* RhAlCu6 (No. 123): DFT-HSE06 (remark: doubtful) density of states within about 0.2 eV of the Fermi level 0.203 states/eV per atom
* Ta5Au (No. 65): PBEsol+SOC density of states within about 0.2 eV of the Fermi level 0.910 states/eV per atom
* Au2In3Sn (No. 160): mBEEF density of states within about 0.2 eV of the Fermi level 0.348 states/eV per atom
* V2Co3 (I4/mmm): DFT-PBEsol density of states within about 0.2 eV of the Fermi level 0.960 states/eV per atom, spin polarisation near the Fermi level -17.87 %, largest spin moment on one atom 1.144 μB